According to r2SCAN, In₀.₇₁Si₀.₂₂Ga₀.₀₇O₁.₆₁ glass (remark: a learned potential made the glass) has an ε(0) of 12.3.